We ran r2SCAN meta-GGA on Be₂Ru₂Si (space group No. 139) and found that its bulk modulus B_0 is 214 GPa.

When Ti₂MgO₂ (space group No. 166) is calculated with r2SCAN meta-GGA, the net magnetization is 0.0 μB per atom.